Calculated properties

rev-vdW-DF2 predicts that Zn in place of one Cu atom 1.8 Å below the Cu(100) surface has a height of the zinc atom over the uppermost atoms of the pristine surface of -1.71 Å, a Δr(Zn) relative to the lattice site of 0.04 Å, a closest zinc–copper contact distance of 2.54 Å, a q_Bader(Zn) of 0.24 e and a maximum atomic displacement d_max in the host of 0.07 Å. rev-vdW-DF2 predicts that Zn in place of one N atom in the top plane of the N-terminated ε-TaN(10-11) surface (Zn relaxes off the site) (remark: metastable, as the impurity lies lower away from the site) has a height of the zinc atom over the uppermost atoms of the pristine surface of 1.16 Å, a Δr(Zn) relative to the lattice site of 1.22 Å, a closest zinc–tantalum contact distance of 2.66 Å, a closest zinc–nitrogen contact distance of 3.02 Å, a q_Bader(Zn) of -0.24 e and a maximum atomic displacement d_max in the host of 0.12 Å.